Simulation summary

| Compound | Space group | System | Functional | Remark | Result |
|---|---|---|---|---|---|
| amorphous Ga-Zn oxide (Ga:Zn = 1:2) | - | O atom (of a hydroxyl; neighbours Ga at 1.89 Å (which has 4 O), Zn at 2.03 Å (4 O); H at 0.999 Å; 1.0 Å from the defect) at interstitial H (charge +1; as a hydroxyl; nearest metals Ga at 2.4 Å, Zn at 2.4 Å, Zn at 2.5 Å, Zn at 2.9 Å and Zn at 3.0 Å) | r2SCAN ΔSCF | a learned potential made the glass; includes a lasting rearrangement of the glass; without the cell's charged background, about 0.2 eV higher per unit of positive charge | O 1s binding energy relative to the average for oxygen in the defect-free film 1.19 eV |
| Si4O5N2 on (001)-oriented Si | - | O atom (bonded to 2 Si at 1.63 to 1.64 Å with an angle of 130°; 0.2 Å from the defect's centre; 3.2 Å into the amorphous Si4O5N2 from the interface) at an N vacancy (charge 0; spin moment 1 μB; 3.0 Å into the amorphous Si4O5N2 from the interface) in a stack | r2SCAN ΔSCF on HSE06 geometries | atoms' shifts narrowly missed their lab check; one small model of the interface; the mean of any spin-split line; atoms move off their sites | oxygen 1s binding energy minus its average over the interior of the amorphous Si4O5N2 lacking the defect -0.62 eV |
| amorphous Ga-Zn oxide (Ga:Zn = 2:1) | - | O atom (of those within 4 Å) whose 1s level changes most at interstitial H (charge -1) | HSE06 ΔSCF on r2SCAN geometries | not checked against measurements; a learned potential made the glass; without the cell's charged background, about 0.2 eV higher per unit of positive charge; some sites include a lasting rearrangement of the glass; most sites probably have a lower form | O 1s core-level binding energy shift relative to the O average in the defect-free film, averaged over the 4 sites bonded to 1 Ga and 2 Zn -0.76 eV |
| clean m-ZrO2(-111) | - | O atom (bonded to C) of intact adsorbed CO, 0.75 nm⁻² coverage | r2SCAN ΔSCF on r2SCAN+rVV10 geometries | not checked against measurements; less sure, as electrons probably drifted into a level that the hole pulls down | O 1s core-electron binding energy shift (ΔCEBE) relative to O bound to C in an isolated CO molecule -2.03 eV; O 1s core-level shift minus its initial-state part, relative to O bonded to C in gas-phase CO -2.80 eV |
| amorphous SiO2 on amorphous InGaZnO4 | - | O atom (bonded to 1 Si at 1.63 Å and 2 In at 2.19 to 2.44 Å; 3.4 Å from the defect's centre; 1.8 Å into the amorphous InGaZnO4 from the interface) at an O vacancy with added N (charge -1; 1.3 Å into the amorphous InGaZnO4 from the interface) in a stack | PBEsol ΔSCF on HSE06 geometries | atoms' shifts narrowly missed their lab check; one small model of the interface | oxygen 1s binding energy minus its average over the interior of the amorphous InGaZnO4 lacking the defect -0.73 eV; initial-state component of the O 1s binding-energy shift, referenced to the average peak position inside the pristine a-InGaZnO4 -1.20 eV; final-state contribution to the O 1s core-level shift relative to the mean line inside defect-free amorphous InGaZnO4 0.47 eV |
| amorphous In-Ga-Zn-O (In:Ga:Zn = 2:1:2) | - | O atom (of a hydroxyl; neighbours Zn at 2.00 Å (which has 4 O), Zn at 2.05 Å (4 O), Zn at 2.06 Å (4 O); H at 0.980 Å; 0.98 Å from the defect) at interstitial H (charge -1; as a hydroxyl; nearest metals Zn at 2.3 Å, Zn at 2.4 Å, In at 2.4 Å, Zn at 2.5 Å and Ga at 3.3 Å) | r2SCAN ΔSCF | a learned potential made the glass; it may ionize in a larger cell; metals trap two of the electrons, and in HSE06 such forms are almost never as stable as charge +1; without the cell's charged background, about 0.2 eV higher per unit of positive charge | O 1s binding energy relative to the average for oxygen in the defect-free film 1.57 eV |
| amorphous In-Ga oxide (In:Ga = 3:1) | - | O atom (neighbours Ga at 1.96 Å (which has 4 O), Ga at 1.97 Å (4 O), In at 2.17 Å (4 O); 2.24 Å from the defect) at an O vacancy (charge +2; the missing O was bonded to 3 In and 1 Ga; nearest metals Ga at 2.0 Å, In at 2.3 Å, In at 2.7 Å, In at 2.8 Å and In at 3.1 Å) | r2SCAN ΔSCF | not checked against measurements; a learned potential made the glass; without the cell's charged background, about 0.2 eV higher per unit of positive charge | O 1s binding energy relative to the average for oxygen in the defect-free film 1.07 eV |
| beta-Ga2O3 | C2/m | Be on Ga's site next to C on O's site, charge +3, on the Ga site with 6 O at 1.94 to 2.07 Å and the O site with 4 Ga at 1.87 to 2.07 Å, atom: O with 1 C at 1.30 Å and 1 Ga at 1.95 Å, 1.3 Å from the defect | r2SCAN ΔSCF | such values missed their lab check | O 1s binding energy shift with respect to the corresponding site in the pristine bulk 2.93 eV; O 1s core-level binding energy shift relative to the average over O sites in the perfect crystal 2.70 eV; initial-state component of the oxygen 1s XPS chemical shift, referenced to the same crystallographic site in the defect-free host 2.71 eV; final-state contribution to the O 1s core-level shift relative to the same site in the perfect crystal 0.22 eV |
| (100)-oriented orthorhombic HfO2 on amorphous SiO2 | - | O atom (bonded to 1 H at 0.96 Å, 1 Si at 1.67 Å and 1 Hf at 2.30 Å; bonded to the added H; 0.9 Å into the amorphous SiO2 from the interface) at interstitial H (charge +1; 1.4 Å into the amorphous SiO2 from the interface) in a stack | HSE06 ΔSCF | atoms' shifts narrowly missed their lab check; one small model of the interface | defect-induced shift in the O 1s binding energy of the same atom 3.48 eV |
| a-In-Zn-O (cation ratio In:Zn = 1:1) | - | O atom (neighbours Zn at 1.97 Å (which has 4 O), In at 2.09 Å (4 O), In at 2.16 Å (6 O), Zn at 2.23 Å (4 O); 2.84 Å from the defect) at an O vacancy (charge 0; the missing O was bonded to 3 In; nearest metals In at 2.0 Å, In at 2.3 Å, In at 2.6 Å, Zn at 3.2 Å and Zn at 3.3 Å) | r2SCAN ΔSCF | not checked against measurements; a learned potential made the glass; it may ionize in a larger cell | O 1s binding energy relative to the average for oxygen in the defect-free film 0.10 eV |
| hydroxylated monoclinic HfO2(-111), with 2.3 terminal OH and 2.3 bridging OH per nm² | - | O atom (in C5H13O2Si; bonded to C and Si, and to Hf of the surface; one of 2 alike) of the adsorbed product of the step O-H* + Si(nPr)(OMe)3 → O-Si(nPr)(OMe)2* + MeOH, coverage 0.76 per nm² | r2SCAN ΔSCF on r2SCAN+rVV10 geometries | not checked against measurements; the product may have lower forms | core-level O 1s binding-energy shift (relative to O bonded to C and Si in gaseous Si(nPr)(OMe)3) -0.45 eV |
| a-In-Ga-O (cation ratio In:Ga = 1:2) | - | O atom (neighbours Ga at 1.86 Å (which has 4 O), Ga at 1.88 Å (4 O), In at 2.10 Å (6 O); 2.23 Å from the defect) at an O vacancy (charge 0; the missing O was bonded to 3 In and 1 Ga; nearest metals In at 1.7 Å, Ga at 2.1 Å, In at 2.3 Å, In at 2.4 Å and Ga at 3.0 Å) | LAK ΔSCF on r2SCAN geometries | not checked against measurements; a learned potential made the glass | O 1s binding energy relative to the average for oxygen in the defect-free film 0.62 eV |
| amorphous Ga-Zn oxide (Ga:Zn = 5:1) | - | O atom (neighbours Ga at 1.88 Å (which has 4 O), Ga at 1.90 Å (3 O), Zn at 2.03 Å (4 O), Ga at 2.21 Å (5 O); 2.71 Å from the defect) at interstitial H (charge -1; as H on metal; nearest metals Ga at 1.5 Å, Ga at 2.7 Å, Ga at 2.8 Å, Ga at 3.2 Å and Zn at 3.4 Å) | LAK ΔSCF on r2SCAN geometries | not checked against measurements; a learned potential made the glass; usually not the lowest form at this charge; without the cell's charged background, about 0.2 eV higher per unit of positive charge | O 1s binding energy relative to the average for oxygen in the defect-free film 0.54 eV |
| Hf0.5Zr0.5O2/SiO2 on Si(001) | - | O atom (bonded to 2 Si at 1.63 Å with an angle of 167°; 4.5 Å from the defect's centre; 0.1 Å into the Si from the Si/SiO2 interface at the channel's lower face) at an O vacancy (charge 0; 1.7 Å into the amorphous SiO2 from the SiO2/Hf0.5Zr0.5O2 interface nearest the channel's lower face) in a stack | PBEsol ΔSCF on HSE06 geometries | atoms' shifts narrowly missed their lab check; one small model of the interface; includes this model's interface dipole | O 1s XPS peak shift on the binding-energy scale, measured from the mean position inside the defect-free amorphous SiO2 covering the top of the channel -0.98 eV; ΔE_IS(O 1s) relative to the mean line in defect-free amorphous SiO2 on the channel's upper face 0.04 eV; final-state effect on the O 1s core-level shift relative to the mean O 1s line of pristine amorphous SiO2 on the channel's upper face -1.02 eV |
| As-terminated In0.5Ga0.5As(001)/Al2O3 heterostructure | - | O atom (bonded to 3 Al at 1.82 to 1.90 Å; 2.4 Å from the defect's centre; 3.5 Å into the amorphous Al2O3 from the interface) at an O vacancy (charge 0; 2.8 Å into the amorphous Al2O3 from the interface) in a stack | HSE06 ΔSCF | atoms' shifts narrowly missed their lab check; one small model of the interface; the alloy is an ordered stand-in | defect-induced shift in the O 1s binding energy of the same atom -0.10 eV |
| amorphous In-Ga-Zn-O (In:Ga:Zn = 4:2:3) | - | O atom (neighbours Ga at 1.79 Å (which has 4 O), Zn at 1.90 Å (4 O), Zn at 1.90 Å (4 O); 3.62 Å from the defect) at an O vacancy holding one H (charge -1; as H on metal; the missing O was bonded to 1 In, 1 Ga and 1 Zn; nearest metals Ga at 1.8 Å, Zn at 2.5 Å, In at 2.6 Å, Zn at 3.0 Å and In at 3.5 Å) | r2SCAN ΔSCF | not checked against measurements; a learned potential made the glass; it may ionize in a larger cell; metals trap two of the electrons, and in HSE06 such forms are almost never as stable as charge +1; without the cell's charged background, about 0.2 eV higher per unit of positive charge | O 1s binding energy relative to the average for oxygen in the defect-free film -0.45 eV |